| formula | symmetry | functional | remark | enthalpy of mixing ΔH_mix from the I4/m end members TiNi4 and TiPt4 [meV atom⁻¹] |
|---|---|---|---|---|
| TiNi2Pt2 | C2/m | optB88-vdW | doubtful: it includes the strain energy of another functional's geometry | -64.52 |